DFT results

With r²SCAN, we obtain for ordered Sn0.5Ge0.5 (P-6m2) (uniaxial [0001] strain of +0.75%) a volume of 28.9 Å³ per atom. Calculations on MnCoZn4 (P4/mmm) (-3% uniaxial deformation along [100], cell otherwise fixed) with PET-OMat-S (machine-learned potential) yield an energy relative to the unstrained cell of 6.093 meV/atom and a uniaxial stress, positive in tension of -5.195 GPa. With LDA, we obtain for stannous oxide (Pmn21) ([100]–[010] shear strain: +1.5%) a lowest optical phonon at the zone centre (negative if imaginary) of 100.1 cm⁻¹. Calculations on Fe2Ni2Tl (R-3m) with PBEsol+SOC yield a net magnetic moment of 1.27 μB per atom.